Calculated properties

An In atom (bonded to 6 O at 2.10 to 2.21 Å) in InGaZnO4 (amorphous, quench rate = 270 K/ps) (quenched sample no. 4, free of defects) was studied in DFT-r2SCAN (remark: such values missed their lab check, which had only other elements; a learned potential made the glass), where its C_Q (e²qQ/h) of ¹¹⁵In equals -147 MHz and its EFG tensor asymmetry equals 0.62.